Computed values

Pb3C2Ge (Imm2, no. 44) was studied in PBE, where its density of states within about 0.2 eV of the Fermi level equals 0.161 states/eV per atom.